Simulation summary

With ωB97M-V/SMD//B3LYP-D4, we obtain for the first transition state in the aqueous cleavage of the Si-N bond of Si(NHSiH3)(OH)2-NHSiH3 (a cluster model of silicon nitride) by acid hydrolysis with H3O⁺ (3 further explicit waters, etchant at 1 mol/L, associative path; at this point: Si-O forms) a Wiberg index of the scissile Si–N bond to the leaving group of 0.80, an IAO charge on the central Si atom of 1.81 e, an intrinsic atomic orbital (IAO) charge of the departing nitrogen of -1.20 e and a Si-O WBO (bond being formed) of 0.23. Calculations on an O vacancy with one extra H atom near the interface between (001)-oriented bixbyite In$_2$O$_3$ and an amorphous Al$_2$O$_3$ overlayer (7.3 Å inside the bixbyite In$_2$O$_3$ layer, measured from interface 1) with TASK (remark: one site in one model; a metastable level in HSE06; the passivant doesn't stay bonded at the defect; the same calculation in HSE06 missed its lab check) yield a +2/+1 transition level above the VBM of bixbyite In$_2$O$_3$ of 0.48 eV.